DFT results

## CuPt-ordered In0.5Al0.5P, tin dopant on an indium site (SnIn), substitution level 1/7
LDA results
remark: doubtful: it includes the strain energy of another functional's geometry
substitution energy: 1.19 eV

## In3AlNP3 (No. 38)
PBE results
lattice constant a: 3.959 Å
lattice constant b: 7.969 Å
lattice constant c: 11.25 Å
density: 4.477 g/cm³
mean distance to the nearest neighbour: 2.295 Å
mean distance from Al to its 4 nearest neighbours: 2.353 Å

## TiFe (110) surface (No. 221), 8.2 Å thick film
LDA results
remark: doubtful: it includes the strain energy of another functional's geometry
surface energy: 3.00 J/m²

## hafnium trisulphide (HfS3) (No. 11), 2D sheet, thickness 1 layer
PBE0@PBE results
ionization potential: 6.84 eV

## ordered Sn0.5Si0.5C (No. 156)
PBE0@PBE results
calculated band gap: 2.55 eV

## BiSbSeTe2 (No. 6)
HSE06@PBE results
calculated smallest direct gap: 0.463 eV

## MgSc3Ag4 (No. 229)
PBE results
calculated band gap: 0.00 eV

## ordered Ti0.5Zr0.5N (No. 166), neutral titanium vacancy (VTi), 28 atoms per supercell
PBE results
mean outward shift of the defect site's first shell of neighbours: 0.111 Å
largest shift of a host atom: 0.121 Å

## epsilon-Au3In (100) surface, 7.1 Å thick film
PBEsol results
work function: 4.88 eV

## cubic CuTi2S4
PBE results
remark: doubtful
density of states within about 0.4 eV of the Fermi level: 0.482 states/eV per atom

## MgScB4 (No. 47)
PBEsol results
lattice constant a: 3.107 Å
lattice constant b: 3.496 Å
lattice constant c: 5.316 Å

## BaPd2As2 (No. 10), neutral arsenic vacancy (VAs), vs. pure elements, 30 atoms/cell
PBE results
remark: doubtful: it includes the strain energy of another functional's geometry
defect formation energy: 1.23 eV

## w-BN (P63mc), (11-20) surface, 6.4 Å film
PBEsol results
calculated band gap: 3.54 eV
observed: bulk BN (hexagonal, P63/mmc): band gap 5.97 eV (bulk)

## CoNi3Si4 (No. 6), at a (100) biaxial strain of +2%, indices referred to the ordered structure's axes
PBEsol results
lattice constant a: 5.041 Å
lattice constant b: 3.304 Å
lattice constant c: 5.738 Å

## MnFe3 (P-6m2), (11-20) surface, 4.9 Å film
PBEsol results
remark: doubtful: the cells may differ in a second way, such as a distortion that only some of them made, so their differences needn't come from the stated change
mean distance to the nearest neighbour: 2.308 Å
distance between the film's outermost nuclei: 3.479 Å
shortest distance between two atoms: 2.303 Å

## InGaSb2 (P3m1), (11-20) surface, 4.5 Å film
PBE results
ionization potential: 5.04 eV